Calculated properties

Calculations on a neutral Bi vacancy in Sc2Cu2Bi [No. 127] (30-atom cell, from the pure elements) with HSE06 (remark: doubtful: it includes the strain energy of another functional's geometry) yield an E_f of 2.76 eV.
With SevenNet-0 (machine-learned potential), we obtain for ordered Sr0.5Ca2.5Sn5 [No. 38] a compression modulus of 31 GPa.
With r2SCAN+rVV10, we obtain for a (001) slab of CsVSe2 [No. 15] (8.0 Å film) a magnetic moment of 0.50 Bohr magnetons per atom.
Calculations on a neutral Si-on-In antisite in a sheet of InSiS3 (30-atom cell, from the pure elements) with HSE06 (remark: doubtful: it includes the strain energy of another functional's geometry) yield an E_f of 1.42 eV.
Calculations on Zn3Mo2O9 [No. 11] with LDA+U yield a calculated largest E_g near the Fermi energy of 3.783 eV and a calculated E_LUMO − E_HOMO of 3.783 eV.
With r2SCAN, we obtain for a (100) slab of Hf2ZrO [No. 52] (8.3 Å film) a near-Fermi-level density of states (DOS, window half-width ≈ 0.2 eV) of 0.892 states/eV per atom.
With PBEsol, we obtain for RhCu4Al5 [No. 83] a near-Fermi-level density of states (DOS, window half-width ≈ 0.2 eV) of 0.241 states/eV per atom.
Calculations on a (101) slab of Mg4IrCu [No. 123] (9.1 Å film) with PBEsol yield a surface energy γ of 1.32 J m-2.
Calculations on Ge-site In (next to 2 Ge and 2 Si) in GeSi2 [No. 69] (1 in 12) with r2SCAN yield a cell parameter a of 3.898 Å, a b of 9.449 Å, a c of 29.19 Å, an avg. dopant–NN distance (4 neighbors) of 2.579 Å and a relative variation of the volume per atom of 1.246 %.
Calculations on Fr-site Cs in FrNa2Cu3P2 [No. 166] (1 in 4) with r2SCAN+SOC (remark: doubtful: it includes the strain energy of another functional's geometry) yield a ΔE_sub of -0.15 eV.
With r2SCAN+D3(BJ)-ATM, we obtain for a neutral Y vacancy in YScInN3 [No. 129] (48-atom cell, from the pure elements) an E_f of 9.72 eV.
Calculations on Pt substituting for Cu in AgCu2Ga2 [P4/mbm] (1 in 12) with HSE06 yield a near-Fermi-level density of states (DOS, window half-width ≈ 0.4 eV) of 0.180 states/eV per atom.